MgO [Fm-3m], recoiling O atom, bonded to 6 Mg, 184-atom cell at 0 K, kicked about 3° off [111], 53° from pointing at a bonded neighbour, on a line that passes 0.2 Å from the Mg atom 3.6 Å ahead, one trajectory after a recoil of 67.5 eV by HSE06 on r2SCAN geometries (remark: not checked against measurements) -> energy stored in the relaxed damage 9.68 eV
In-Ga-Zn oxide (amorphous, 2:3:1 metal atomic ratio), O atom (bonded to 1 In, 1 Ga and 1 Zn at 1.82 to 2.08 Å), defect-free quenched configuration #1 by r2SCAN with semicore states (remark: such values missed their lab check; a learned potential made the glass) -> quadrupole coupling C_Q of ¹⁷O 4.92 MHz
the reaction SiH2Cl2* → SiHCl2* + H* on Si-terminated ZrSi2(021) (axes c < a < b) by rev-vdW-DF2 -> Si-H distance in the transition state (breaking bond) 1.63 Å, magnitude of the transition state's imaginary frequency (rigid slab) 91 cm-1, net Bader charge on the adsorbate in the transition state -0.30 e, zero-point correction to the forward barrier -0.04 eV
amorphous Si3N4 with 4.3 NH2 and 4.3 NH per nm², reaction N-H* + Mo(NtBu)2(NMe2)2 → N-Mo(NtBu)2(NMe2)* + HNMe2 (Mo(NtBu)2(NMe2)2 = bis(tert-butylimido)bis(dimethylamido)molybdenum) at a full inhibitor layer of acetylacetone (enol) (bound by Hacac + NH2* → C5H7O2* + NH3; 3.4 per nm²), 1.16 nm² cell, gas at 10 Pa by transition-state theory on ωB97M-V//r2SCAN+rVV10 (remark: not checked against measurements; crowded by its periodic images; from a constrained structure, not a true saddle; its edge-sharing tetrahedra may be unusually reactive; one patch of a glass that a learned potential made; the final products' energy is unknown; the slab has a lower form; with estimated vibrations) -> log10 of the net rate per site in s⁻¹, ignoring competing reactions (150 °C) -80.1, log10 of the net rate per site in s⁻¹, ignoring competing reactions (250 °C) -65.8, log10 of the net rate per site in s⁻¹, ignoring competing reactions (350 °C) -56.0
inward diffusion of C at the stepped Ir(211) surface, 1.4 C atoms/nm², from its most stable site up to 2.15 Å deep to that 2.15 to 4.3 Å deep by rev-vdW-DF2 -> overall barrier (without zero-point energy) 2.57 eV, zero-point correction to the barrier 0 eV, rate prefactor (300 °C) 5e+12 s⁻¹
amorphous InGaZnO4 with 6.9 OH groups/nm², O atom (bonded to 2 H, and to Ga of the surface; donating an H bond to O) of intact adsorbed H2O, coverage 0.86 × 10¹⁴ cm⁻² by r2SCAN ΔSCF on r2SCAN+rVV10 geometries (remark: not checked against measurements; one small patch, and a learned potential made the glass; the surface is metastable, as it has a lower form) -> core-level O 1s binding-energy shift (relative to O bonded to 2 H in gaseous H2O) -2.17 eV, initial-state part of the O 1s shift (relative to O bonded to 2 H in gaseous H2O) 0.42 eV, final-state (screening) part of the O 1s shift (relative to O bonded to 2 H in gaseous H2O) -2.59 eV
reaction RuCl4* + Al* → RuCl3* + AlCl* on Al-terminated RuAl(100) by rev-vdW-DF2 (remark: the saddle is only one stage's, and another may be higher; DFT didn't follow the whole path) -> Ru-Cl distance in the transition state (breaking bond) 2.40 Å, Cl-Al distance in the transition state (forming bond) 3.25 Å, magnitude of the transition state's imaginary frequency (rigid slab) 48 cm-1, net Bader charge on the adsorbate in the transition state -2.69 e, zero-point correction to the forward barrier -0.01 eV
H⁺ fragment ion production via e⁻ + AlH(NCO) → Al(NCO) + H⁺ + 2e⁻ in the gas phase by CCSD(T)//ωB97X-D3(BJ) (remark: not checked against measurements) -> thermochemical threshold energy at 0 K 15.15 eV
gaseous GeBrI3⁻, doublet, anion of: bromotriiodogermane by ωB97X-D3(BJ) -> zero-point energy 0.064 eV, lowest harmonic wavenumber 15 cm-1, highest harmonic wavenumber 267 cm-1
bare, unpassivated (100) TiN, surface Ti atom (bonded to 5 N, and to Cl of the adsorbate; level with the adsorbate-free surface's top heavy atom; one of 5 alike) beside the adsorbed product of the step MoCl5 → MoCl4* + Cl*, coverage 0.86 × 10¹⁴ cm⁻² by RPBE ΔSCF on r2SCAN+rVV10 geometries (remark: its lab check passed, but had no case like this; its calibration, in a metal, may not carry over; the product may have lower forms) -> core-level Ti 2p3/2 binding energy (from the Fermi level, calibrated to one measured line) 454.80 eV
bare W(110), reaction [S]* + AlCl3 → Cl* + [S]AlCl2* at a full inhibitor layer of butanethiol (bound by BuSH → C4H9* + S* + ½ H2; 2.7 per nm²), 1.48 nm² cell by optB88-vdW//r2SCAN+rVV10 (remark: not checked against measurements) -> reaction energy (from the separated reactants to the adsorbed products) -0.88 eV, reaction energy (from the separated reactants to the separated products) 3.65 eV
a free-standing (001) film of 12 cation layers cut from polar orthorhombic (Pca21) Hf0.5Zr0.5O2, polar axis c, Hf and Zr in alternate planes, with 1 × (F⁻ added on the positive face and O replaced by F on the negative face) per 26 Å² cell by r2SCAN+rVV10 (remark: the same calculation in HSE06 missed its lab check; the k-mesh can miss a band edge) -> ionisation energy (from the bulk band edge, polarization's positive face) 6.92 eV, ionisation energy (from the bulk band edge, polarization's negative face) 7.37 eV
an adlayer of SiH3 on Si-terminated TaSi2(10-12), 1.53 nm² cell by rev-vdW-DF2 -> work function (5.2 per nm²) 4.41 eV, mean Bader charge per adsorbate (5.2 per nm²) -0.21 e
SiOCH, modeled as methylated amorphous SiO2 with 2.8 Si-CH3 and 1.4 OH per nm², reaction O-H* + Ru(tmm)(CO)3 → O-Ru(CO)3(tmm·H)* (Ru(tmm)(CO)3 = tricarbonyl(trimethylenemethane)ruthenium) at a full inhibitor layer of benzoic acid (bound by PhCOOH + OH* → C7H5O2* + H2O; 0.7 per nm²), 10 Pa gas pressure, 1.45 nm² cell by transition-state theory on HSE06-D3(BJ)//r2SCAN+rVV10 (remark: not checked against measurements; one patch of a glass that a learned potential made; the product can fall back, so it assumes a further step that takes 1 s; the slab may have a lower form; with estimated vibrations) -> log10 of the net rate per site in s⁻¹, ignoring competing reactions (150 °C) -20.0, log10 of the net rate per site in s⁻¹, ignoring competing reactions (250 °C) -18.9, log10 of the net rate per site in s⁻¹, ignoring competing reactions (350 °C) -18.0
N on O's site in amorphous In-Ga-Zn oxide (In:Ga:Zn = 2:1:1), charge 0, with N bonded to Ga at 1.85 Å, Ga at 1.90 Å, In at 2.12 Å by r2SCAN meta-GGA (remark: a learned potential made the glass) -> Bader charge of that N -1.20 e
gas-phase ion-pair formation e⁻ + [AlMe2Cl]2 → AlMe2Cl⁺ + AlMe2Cl⁻ + e⁻ by ωB97M-V//ωB97X-D3(BJ) (remark: not checked against measurements) -> thermochemical threshold energy at 0 K 10.61 eV